DFT results

r2SCAN shifted to the HSE06 gap + spin-orbit coupling run on sodium lanthanum bismuth sulfide (Na2LaBiS4) (P2/m, No. 10) finished: refractive index at long wavelengths = 2.61, electronic permittivity = 6.80, refractive index at 589 nm = 2.93, birefringence at long wavelengths = 0.210, birefringence at 589 nm = 0.330, onset of direct absorption at 1 per μm = 2.43 eV
r2SCAN run on BaAgScS3 (Cmcm) finished: electrons per atom (filled shells, Ag 4d) = 9.7, band centre from the valence band top (filled shells, Ag 4d) = -4.02 eV, electrons per atom (filled shells, Ba 5p) = 6.0, band centre from the valence band top (filled shells, Ba 5p) = -12.74 eV, electrons per atom (filled shells, Sc 3d) = 1.6, electrons per atom (filled shells, S 3p) = 5.1
r2SCAN run on lithium manganese rhodium oxide (Li2MnRhO6) (C2, No. 5) finished: nearest neighbours (Mn–O) = 1.86 Å, nearest neighbours (Rh–O) = 1.92 Å, nearest neighbours (Li–O) = 2.04 Å
r2SCAN+rVV10 shifted to the HSE06 gap run on lithium uranium bromide (LiUBr6) (C2/c, No. 15) finished: onset of direct absorption at 1 per μm = 3.44 eV, theoretical onset above band gap = 0.50 eV, onset of direct absorption at 10 per μm = 3.57 eV, direct absorption at 589 nm = 0.00 per μm, efficiency of an ideal solar cell 0.5 μm thick by direct absorption = 1.8 %
r2SCAN run on La-Ru-Cu compound La2RuCu2 (C2/m, No. 12) finished: electrons per atom (filled shells, La 5d) = 2.2, band centre from the Fermi level (filled shells, La 5d) = -2.12 eV, electrons per atom (filled shells, La 4f) = 0.2, band centre from the Fermi level (filled shells, La 4f) = -1.64 eV, electrons per atom (filled shells, Ru 4d) = 7.6, band centre from the Fermi level (filled shells, Ru 4d) = -1.78 eV
r2SCAN+rVV10 run on potassium gadolinium telluride (KGdTe4) (P4/nbm, No. 125) finished: Neel temperature = 2.9 K, mean field temperature = 7.5 K, Curie Weiss temperature = -16 K, magnon bandwidth = 0.86 meV, fastest magnon speed = 0.63 km/s
r2SCAN run on Ta2Ni2Ir (P4/mbm) finished: interband ε2 (3 eV) = 27, interband ε2 (5 eV) = 13
r2SCAN+U shifted to the HSE06 gap run on GaCrMoO6 (P42nm) finished: refractive index at long wavelengths = 2.52, electronic permittivity = 6.35, refractive index at 589 nm = 2.77, birefringence at long wavelengths = 0.112, birefringence at 589 nm = 0.068, onset of direct absorption at 1 per μm = 2.29 eV
r2SCAN run on calcium lead iodide (CaPbI4) (C2/m, No. 12) finished: r2SCAN gap without the coupling = 3.10 eV
r2SCAN run on Ca-Mg-Pd compound Ca2Mg2Pd15 (R-3m, No. 166) finished: permittivity at 633 nm (ε1) = -7.9, permittivity at 633 nm (ε2) = 16
r2SCAN+rVV10 run on magnesium indium tin selenide (MgIn4SnSe8) (R3m, No. 160) finished: mean Bader basin volume (Mg) = 7.2 Å³, mean Bader basin volume (In) = 18.5 Å³, mean Bader basin volume (Sn) = 21.0 Å³, mean Bader basin volume (Se) = 34.3 Å³
r2SCAN + spin-orbit coupling run on FeTeS (Pmn21, No. 31) finished: valence spin splitting = 12 meV, conduction spin splitting = 12 meV
r2SCAN+rVV10 run on RbCuAsSe3 (P21/m, No. 11) finished: nearest neighbours (Cu–Se) = 2.41 Å, nearest neighbours (As–Se) = 2.52 Å, nearest neighbours (Rb–Se) = 3.44 Å
r2SCAN run on LaMg10Zn2 (Fmmm) finished: reflectance (450 nm) = 75 %, reflectance (550 nm) = 76 %, reflectance (633 nm) = 77 %, reflectance (650 nm) = 77 %
r2SCAN run on Ca3Ac2Sb3O14 (C2/m, No. 12) finished: magnetisation = 0.038 T, spin polarisation at Fermi level = -96 %
r2SCAN run on Sr5Zn4 (C2/m) finished: shear modulus = 7.0 GPa, Young's modulus = 18.8 GPa, Poisson ratio = 0.34, density = 3.76 g/cm³, hydrostatic bulk modulus = 19.2 GPa, universal anisotropy index = 5.5
r2SCAN run on Y-Zr-Zn compound YZrZn4 (Pmmm, No. 47) finished: reflectance (450 nm) = 38 %, reflectance (550 nm) = 45 %, reflectance (633 nm) = 55 %, reflectance (650 nm) = 56 %
r2SCAN + spin-orbit coupling run on rubidium lutetium fluoride (Rb3LuF6) (C2/m, No. 12) finished: valence spin splitting = 0.00 meV, valence spin splitting coefficient α = 0.00 eV Å, conduction spin splitting = 0.00 meV, conduction spin splitting coefficient α = 0.00 eV Å
r2SCAN+rVV10 run on calcium antimonide (CaSb3) (C2/m, No. 12) finished: theoretical band gap with spin-orbit coupling = 0.00 eV
r2SCAN run on BaVOF5 (Pbcm, No. 57) finished: shear modulus = 9.8 GPa, Young's modulus = 26.7 GPa, Poisson ratio = 0.37, density = 4.15 g/cm³, hydrostatic bulk modulus = 32.1 GPa, universal anisotropy index = 4.5
r2SCAN+rVV10 run on MgInTe2 (R-3m) finished: states at the Fermi level = 0.25 per eV per atom
r2SCAN run on In2O(PO4) (P-1, No. 2) finished: electrons per atom (filled shells, O 2p) = 4.9, band centre from the valence band top (filled shells, O 2p) = -3.57 eV
r2SCAN+rVV10 run on La4BiSbTe2 (P2/m, No. 10) finished: band centre from the Fermi level (filled shells, Te 5s) = -12.12 eV, electrons per atom (filled shells, Te 5p) = 4.4, band centre from the Fermi level (filled shells, Te 5p) = -3.90 eV
r2SCAN run on strontium gallium osmium oxide (SrGaOsO6) (P312, No. 149) finished: volume = 13.6 Å³/atom